Simulation summary

Crystal, Space group, Case, Theory, Remark, Result
AuCa2O2Br, R-3m, biaxially strained by -4.5% in the (0001) plane, DFT-r2SCAN, -, lattice parameter a 3.626 angstrom; lattice parameter c 29.48 angstrom; D_calc 5.773 g/cm3; average nearest-neighbor distance 2.251 angstrom; shortest O nearest-neighbour distance 2.018 angstrom; distance from oxygen to the furthest atom in its first coordination sphere 2.192 angstrom
MgRbSbCl6, P312, -, AM05, doubtful: it includes the strain energy of another functional's geometry, E_form -1.44 eV/atom
AgLiPd2Zr2, Amm2, -, DFT-r2SCAN, -, D_calc 8.005 g/cm3; average nearest-neighbor distance 2.768 angstrom; average distance d_avg from Ag to the 10 nearest atoms 2.885 angstrom; average distance d_avg from Li to the 10 nearest atoms 2.883 angstrom
Au4SrP2, R-3m, -, DFT-PBEsol, without LO-TO splitting, highest-frequency Γ mode without LO–TO splitting 226 cm⁻¹
Cu4SSeTe2, P3m1, biaxially strained by +2% in the (10-10) plane, optB88-vdW, -, electronic density of states near the Fermi level (within about 0.2 eV) 0.745 states/eV per atom
GeSi3C3Sn, R3m, -, DFT-HSE06, -, E_form 0.40 eV/atom
MgLiRbO2, C2/m, -, DFT-r2SCAN, -, volume 13.9 Å³/atom
SbScSeSTe, Cm, -, r2SCAN+D3(BJ), -, "D_calc 4.996 g/cm3; average nearest-neighbor distance 2.667 angstrom; lattice parameter a 19.37 angstrom; unit-cell parameter b 3.915 angstrom; lattice parameter c 7.135 angstrom; ∠(a, c) of the conventional cell 95.04 degrees"